Calculated properties

crystal & system & method & substitution energy [eV] \\
\hline
MoSi2-type Au2Al & Ag(Al), 1 in 9 & PBEsol & 1.20 \\